DFT results

Task: estimate the r²SCAN+rVV10 result for HfCl4 adsorbed on a full inhibitor layer of benzotriazole (bound by benzotriazole + OH* → C6H4N3* + H2O; 4.2 per nm²), less one molecule per cell, on amorphous HfO2 with 6.7 OH/nm² (1.19 nm² cell) (remark: it binds more strongly between the inhibitors; one patch of a glass that a learned potential made).
Answer: shortest distance from the molecule's Cl to the surface's Hf 2.85 Å, shortest distance from the molecule's Hf to an inhibitor's N 2.29 Å, height of the precursor's Hf above the undisturbed layer's top heavy atom -1.4 Å and net Bader charge of the adsorbed molecule -0.09 e